Computed values

[DFT-r2SCAN] potassium platinocyanide (K₂Pt(CN)₄) in Pccn: effective mass of holes in the c direction = 0.28 mₑ
[DFT-r2SCAN] Ra₃SrBi₂O₉ in P-3m1: hole effective mass mh* in the (001) plane = 2.8 mₑ, effective mass of holes in the c direction = 3.4 mₑ
[r2SCAN+rVV10] cristobalite-like germanium(IV) selenide in I-42d: hole effective mass mh* in the (001) plane = 0.94 mₑ, effective mass of holes in the c direction = 0.48 mₑ
[DFT-r2SCAN] Pd3V2S8 in Pbam: effective mass of holes in the c direction = 0.95 mₑ, mh* (∥ a) = 1.5 mₑ, effective mass of holes in the b direction = 2.2 mₑ